First-principles data

formula, symmetry, method, atomic volume [Å3/atom]
tetragonal Al4 Fe1 Ge2 Sc2, I4/mmm, rev-vdW-DF2, 17.0
monoclinic Al1 Cu5 Ni2 Pt2, C2, SevenNet-l3i5 (machine-learned potential), 12.6
orthorhombic ordered In0.25Al0.25Ga0.5Sb0.25As0.75, Pmm2, r²SCAN, 25.7
monoclinic ordered Hf0.5Ti0.5V5, C2/m, HSE, 14.2
K2PdH3Br, Amm2, r²SCAN, 19.1
TiPdIn, P-62m, GGA-PBEsol, 16.9
orthorhombic Ca2 Hf1 O4, Pbam, GGA-PBEsol, 12.9
orthorhombic B1 Cu1 S1 Te1, I2_12_12_1, SOGGA, 16.9
1T-NbS2, P-3m1, rVV10, 19.9
monoclinic Bi1 La4 P2 Te1, P2/m, GGA-PBEsol, 30.0
Hf3IrAu2Al3, P-62m, r²SCAN, 17.7
monoclinic K2 Mg1 S4 Zr1, P2/m, GGA-PBEsol, 22.5
monoclinic Hg1 S1 Se2 Zn2, Cm, Stillinger-Weber (force field), 23.5
monoclinic As2 Sb2 Te3, C2/m, r2SCAN+rVV10, 28.7
Pd4Cu5, Immm, r²SCAN, 13.1
tetragonal Be1 Sb2 Si1, I-42d, r²SCAN, 24.7
CdHg3SSe3, Amm2, GGA-PBEsol, 27.9
cubic O1 Se3 Zn2, Pn-3m, LDA, 17.9
tetragonal ordered Hf0.5Ti0.5Ga2Al3, I-42m, r2SCAN+D3(BJ)-ATM, 17.0
In2Ga2PSb3, Amm2, r²SCAN, 29.6
tetragonal Al3 Fe1 Sc4, P4/mmm, GGA-PBEsol, 17.7
MgHfIr2, Fm-3m, GGA-PBEsol, 15.7
monoclinic ordered Hg0.25Mg0.125Cd0.625Te, Pm, r²SCAN, 35.1
tetragonal Mg1 Ni4 Pt4, I4/mmm, vdW-DF2, 14.9